Computed values

The reaction SiHCl* → SiCl* + H* (decomposition of an adsorbed fragment; the group's H moves to a surface Si atom that is two bonds from its site) bridging the two atoms of one dimer (Si and Si) on otherwise uncovered Si0.5Ge0.5(001)-2×1, commensurate with the silicon lattice at −2.0% strain (surface cell area 2.36 nm²) was studied in r²SCAN+rVV10 (remark: this method missed its lab check on barriers; one random arrangement of the alloy), where its reaction barrier equals 1.18 eV and its reverse barrier equals 1.11 eV.

A surface Ga atom (bonded to 4 O, and to N of the adsorbate; 1.9 Å below the adsorbate-free surface's top heavy atom) beside the adsorbed product of the step OH* + NH3 → NH2* + H2O on hydroxylated (010) surface of β-Ga2O3 with OH densities of 5.8 nm⁻² (terminal) and 5.8 nm⁻² (bridging) (0.73 nm⁻² coverage) was studied in PBEsol ΔSCF on r²SCAN+rVV10 geometries (remark: its lab check passed, but had no case like this; its calibration, in a metal, may not carry over; the product may have lower forms), where its Ga 2p3/2 BE (vs. E_vac of the adsorbate-free surface, one-point calibration to experiment) equals 1122.28 eV.